[r2SCAN+rVV10] ordered Mg0.5Zn0.5Te (space group No. 31): calculated electronic band gap = 2.32 eV
[DFT (r2SCAN)] K2Cu5Te5 (space group Cmcm): magnetic moment = 0.00 μB per atom